Simulation summary

Within HSE06+D3, NbLaF7 (P21) is found to have a formation enthalpy of -3.64 eV atom⁻¹. AgCrGe2 (Pbcm) was studied in DFT-r2SCAN, where its formation enthalpy equals 0.18 eV atom⁻¹. Within DFT-r2SCAN, SiOI2 (Pna21) is found to have a formation enthalpy of -1.35 eV atom⁻¹. Within DFT-r2SCAN, Si2BAs (P-4) is found to have a formation enthalpy of -0.09 eV atom⁻¹. MgNiFeGaO5 (Cm) was studied in r2SCAN+U, where its formation enthalpy equals -1.93 eV atom⁻¹. WAg2CaS4 (P3) was studied in DFT-r2SCAN, where its formation enthalpy equals -0.92 eV atom⁻¹. Within r2SCAN+rVV10, ScNbOSe3 (P42/mmc) is found to have a formation enthalpy of -1.63 eV atom⁻¹. InGaV2O6 (Pna21) was studied in r2SCAN+U, where its formation enthalpy equals -2.27 eV atom⁻¹. Gd2Sr2O5 (P4/mmm) was studied in DFT-r2SCAN, where its formation enthalpy equals -3.13 eV atom⁻¹. Within r2SCAN+rVV10, Ru3P4 (P21/m) is found to have a formation enthalpy of -0.57 eV atom⁻¹. Within DFT-PBEsol, AlNbTi4 (P3m1) is found to have a formation enthalpy of -0.13 eV atom⁻¹. Within r2SCAN+U+rVV10, FeTa3O6F6 (R-3) is found to have a formation enthalpy of -3.12 eV atom⁻¹. Within DFT-r2SCAN, Ba5TbTe3 (P63/mmc) is found to have a formation enthalpy of -1.11 eV atom⁻¹. PdFeAs (P4/nmm) was studied in DFT-PBEsol, where its formation enthalpy equals -0.27 eV atom⁻¹. Li2BiIO5 (P4mm) was studied in DFT-r2SCAN, where its formation enthalpy equals -1.10 eV atom⁻¹. Within r2SCAN+rVV10, SiN2O7 (P-1) is found to have a formation enthalpy of -1.04 eV atom⁻¹.